compound & system & theory & remark & absolute Γ-point VBM position (referenced to the vacuum above) [eV] & layer-resolved VBM weight (layer 1, numbered bottom to top) [%] & layer-resolved VBM weight (layer 2, numbered bottom to top) [%] & layer-resolved VBM weight (layer 3, numbered bottom to top) [%] & layer-resolved VBM weight (layer 4, numbered bottom to top) [%] & layer-resolved VBM weight (layer 5, numbered bottom to top) [%] \\
\hline
5-layer stack of WSe2 in AbA CaC AbA BcB CbC stacking & sites lettered from the bottom, anions in capitals & r2SCAN+rVV10 & not checked against measurements & -5.102 & 2 & 12 & 33 & 42 & 12 \\